[DFT (PBE)] O2PbSeZr in P4/mmm, no. 123, at 12 GPa: hole mass (harmonic mean over directions) = 0.166 m_e
[DFT-LDA] O2PbSn in Cmc21, no. 36: hole mass (harmonic mean over directions) = 1.337 m_e
[DFT (PBEsol)] F6LaLu in P2/m, no. 10 (remark: doubtful): hole mass (harmonic mean over directions) = 2.075 m_e
[DFT (PBE)] As2Mg4O9 in P-3, no. 147, at 6 GPa (remark: doubtful): hole mass (harmonic mean over directions) = 2.357 m_e
[optB88-vdW] ordered WSe1.5Te0.5 in P3m1, no. 156: hole mass (harmonic mean over directions) = 0.992 m_e
[rev-vdW-DF2] hexagonal GaInO3 in P63/mmc, no. 194: hole mass (harmonic mean over directions) = 1.591 m_e
[GLLB-SC] CdHgS2Se2Sn in C2, no. 5: hole mass (harmonic mean over directions) = 0.372 m_e
[DFT (PBEsol)] β-quartz O2Si, +2.4% biaxial strain in the (0001) plane (remark: doubtful): hole mass (harmonic mean over directions) = 2.381 m_e, energy relative to the unstrained cell = 6.974 meV/atom
[DFT (PBEsol)] O6PbSc2Zr in R32, no. 155, at 12 GPa: hole mass (harmonic mean over directions) = 1.985 m_e
[DFT (PBE)] GeO6SiSn in P2, no. 3 (remark: doubtful): hole mass (harmonic mean over directions) = 2.883 m_e
[PBE+D3(BJ)] MoSSe in P63mc, +1.6% uniaxial strain along [1-100]: hole mass (harmonic mean over directions) = 0.751 m_e, energy relative to the unstrained cell = 2.654 meV/atom, uniaxial stress, positive in tension = 2.997 GPa
[DFT (PBE)] Cs2Pb2Br3I3 in Pmmm: hole mass (harmonic mean over directions) = 0.164 m_e, shear modulus (Hill average) = 7.46 GPa, Young's modulus (Hill average) = 19.41 GPa
[r2SCAN meta-GGA] HfLaNO2 in Pmma, no. 51, on the lattice of LaTiNO2: hole mass (harmonic mean over directions) = 0.568 m_e
[DFT (PBE)] Mg2N4SiSn in Pc, no. 7 (remark: doubtful): hole mass (harmonic mean over directions) = 1.999 m_e
[MS2] N2OSi2 in Cmc21, no. 36, -1% uniaxial strain along [001]: hole mass (harmonic mean over directions) = 2.398 m_e
[DFT (PBE)] H3LuO3 in P63, no. 173, +1.5% biaxial strain in the (11-20) plane: hole mass (harmonic mean over directions) = 1.089 m_e
[r2SCAN meta-GGA] AlInSe3 in R-3, no. 148: hole mass (harmonic mean over directions) = 0.554 m_e
[rSCAN] Cd4MgSe5 in I-4m2: hole mass (harmonic mean over directions) = 0.317 m_e
[DFT (PBEsol)] α-HGaO2 in Pnma, -0.75% uniaxial strain along [010] (remark: doubtful): hole mass (harmonic mean over directions) = 1.573 m_e
[r2SCAN meta-GGA] YSc3InN5 in R3m: hole mass (harmonic mean over directions) = 0.419 m_e
[DFT (PBEsol)] ordered Ga1.5Al0.5O3 in Cm, no. 8, -1.5% biaxial strain in the (001) plane (remark: doubtful): hole mass (harmonic mean over directions) = 2.857 m_e
[TPSS] CdSnSi2O6 in C2/c, -1.2% biaxial strain in the (001) plane: hole mass (harmonic mean over directions) = 1.300 m_e
[DFT-LDA] natroxalate (CNaO2) (remark: doubtful): hole mass (harmonic mean over directions) = 5.482 m_e
[LAK] Ca2O6PbTi in Fm-3m, no. 225: hole mass (harmonic mean over directions) = 1.226 m_e
[r2SCAN meta-GGA] Pt3CdO6 in Cmmm, on the lattice of Pt3ZnO6 (remark: doubtful): hole mass (harmonic mean over directions) = 0.831 m_e
[DFT (PBEsol)] ScAlN2 in Pm: hole mass (harmonic mean over directions) = 0.455 m_e
[DFT (PBE)] InGaAl4N6 in Cm, -1% biaxial strain in the (010) plane: hole mass (harmonic mean over directions) = 0.641 m_e, energy relative to the unstrained cell = 2.701 meV/atom, mean in-plane stress, positive in tension = -3.603 GPa
[DFT (PBEsol)] Ge2N4Si in Cc, no. 9 (remark: doubtful): hole mass (harmonic mean over directions) = 1.294 m_e
[GLLB-SC] PbCdSe2 in P3m1 (remark: doubtful): hole mass (harmonic mean over directions) = 0.661 m_e
[DFT (PBEsol)] Nb2O5 in Pbam, -0.5% uniaxial strain along [010] (remark: doubtful: two programs disagree under PBEsol): hole mass (harmonic mean over directions) = 4.892 m_e
[DFT (PBE)] O5SnW in Pmn21, no. 31: hole mass (harmonic mean over directions) = 2.388 m_e
[DFT (PBE)] wurtzite AlN in P63mc, -0.8% uniaxial strain along [0001]: hole mass (harmonic mean over directions) = 0.676 m_e, energy relative to the unstrained cell = 0.761 meV/atom, uniaxial stress, positive in tension = -2.458 GPa